| Formula | Symmetry | System | Method | Result |
|---|---|---|---|---|
| layered perovskite BaLa₂In₂O₇ | - | - | Boltzmann equation in r2SCAN | share of the lattice thermal conductivity that is tunnelling between modes at 300 K by the Boltzmann equation in r2SCAN 28.83 %; mean width of the phonons, as a share of their frequency, at 300 K by the Boltzmann equation in r2SCAN 4.42 % |
| tetragonal BeAu₂SiTe₄ | I4̄ | - | r²SCAN | volume 27.5 Å³ per atom |
| hexagonal Mg₂BN₂Br | P6̄m2 | temperature: 300 | HSE | lattice thermal conductivity in its best direction at 300 K by the Boltzmann equation in HSE06 10.12 W/(m K); mean lattice thermal conductivity with one isotope of each element at 300 K by the Boltzmann equation in HSE06 8.74 W/(m K); share of the heat-carrying phonons' scattering that is by four-phonon collisions at 300 K by the Boltzmann equation in HSE06 17.5 %; free path beyond which half of the heat is carried at 300 K by the Boltzmann equation in HSE06 9.8 nm; lattice thermal conductivity along a at 300 K by the Boltzmann equation in HSE06 10.12 W/(m K); lattice thermal conductivity along b at 300 K by the Boltzmann equation in HSE06 10.12 W/(m K) |
| orthorhombic NaCa₂AlSe₄ | Pmn2₁ | - | r²SCAN | largest coupling of a longitudinal thickness vibration 1.4 %; largest longitudinal piezoelectric strain coefficient 4.2 pC/N; largest longitudinal piezoelectric stress coefficient 0.30 C/m²; largest transverse coefficient e31,f of a clamped film 0.13 C/m²; largest longitudinal piezoelectric voltage coefficient 45.0 mV m/N; largest harvesting figure e31,f²/ε 0.2 GPa |